Computed values

BeGeN2 (Pna21) by DFT-r2SCAN -> Eb (hydrogenic donor) 66.8 meV, effective donor Bohr radius aD 11.8 angstrom, ε_static (point-charge screening) 9.1
Mg2TeS (I-42d) by r²SCAN+rVV10 -> Eb (hydrogenic donor) 70.3 meV, effective donor Bohr radius aD 14.5 angstrom, ε_static (point-charge screening) 7.1
Na5InS4 (P21/m) by DFT-r2SCAN -> Eb (hydrogenic donor) 71.9 meV, effective donor Bohr radius aD 11.6 angstrom, ε_static (point-charge screening) 9.0
CdZn4Se4S (Imm2) by r²SCAN+rVV10 -> Eb (hydrogenic donor) 21.7 meV, effective donor Bohr radius aD 35.5 angstrom, ε_static (point-charge screening) 9.3
Sn₂Ca₃O₇ (Cmc2₁) by DFT-r2SCAN -> Eb (hydrogenic donor) 47.8 meV, effective donor Bohr radius aD 11.1 angstrom, ε_static (point-charge screening) 13.5
wurtzite MgSe (P63mc) by r²SCAN+rVV10 -> Eb (hydrogenic donor) 73.7 meV, effective donor Bohr radius aD 14.7 angstrom, ε_static (point-charge screening) 6.7
AlZn₂AgSe₄ (I-42m) by DFT-r2SCAN -> Eb (hydrogenic donor) 24.5 meV, effective donor Bohr radius aD 31.9 angstrom, ε_static (point-charge screening) 9.2
IrCaNaH₆ (F-43m) by DFT-r2SCAN -> Eb (hydrogenic donor) 147.96 meV, effective donor Bohr radius aD 6.3 angstrom, ε_static (point-charge screening) 8.2
Ag₂CaSe₂ (P-3m1) by r²SCAN+rVV10 -> Eb (hydrogenic donor) 10.7 meV, effective donor Bohr radius aD 47.6 angstrom, ε_static (point-charge screening) 14.1
HgMg₂S₃ (Fdd2) by DFT-r2SCAN -> Eb (hydrogenic donor) 49.0 meV, effective donor Bohr radius aD 15.9 angstrom, ε_static (point-charge screening) 9.3
HgP (R-3m) by DFT-r2SCAN -> Eb (hydrogenic donor) 6.5 meV, effective donor Bohr radius aD 52.4 angstrom, ε_static (point-charge screening) 20.8
Ga₉As₈N (P1) by DFT-r2SCAN -> Eb (hydrogenic donor) 2.7 meV, effective donor Bohr radius aD 178.3 angstrom, ε_static (point-charge screening) 15.1
InAl2N3 (Cmc21) by DFT (LDA) -> Eb (hydrogenic donor) 42.5 meV, effective donor Bohr radius aD 17.0 angstrom, ε_static (point-charge screening) 9.9
Au2S (Pn-3m) by DFT-r2SCAN -> Eb (hydrogenic donor) 76.9 meV, effective donor Bohr radius aD 13.4 angstrom, ε_static (point-charge screening) 6.9
Zn₂Ge₂As₃P (C2) by DFT-r2SCAN -> Eb (hydrogenic donor) 4.4 meV, effective donor Bohr radius aD 114.8 angstrom, ε_static (point-charge screening) 14.2
chalcopyrite lithium indium diselenide by r²SCAN+rVV10 -> Eb (hydrogenic donor) 54.4 meV, effective donor Bohr radius aD 16.2 angstrom, ε_static (point-charge screening) 8.2